interface of AlAs with In<sub>0.625</sub>Al<sub>0.3125</sub>Ga<sub>0.0625</sub>P (substrate: In<sub>0.625</sub>Al<sub>0.3125</sub>Ga<sub>0.0625</sub>P(001)); HSE06 + SOC; barrier height for electrons going from AlAs to In<sub>0.625</sub>Al<sub>0.3125</sub>Ga<sub>0.0625</sub>P 0.121 eV; barrier height for holes going from AlAs to In<sub>0.625</sub>Al<sub>0.3125</sub>Ga<sub>0.0625</sub>P 0.128 eV; calculated band gap E<sub>g</sub> of AlAs 1.90 eV; calculated band gap E<sub>g</sub> of In<sub>0.625</sub>Al<sub>0.3125</sub>Ga<sub>0.0625</sub>P 2.15 eV
hexagonal Co (0001) deposited on cubic Cs (111); r²SCAN+rVV10; work of separation per unit area 1.13 J/m²; shortest interatomic distance across the interface 3.19 Å; contact potential difference Φ(Co) − Φ(Cs) 2.96 eV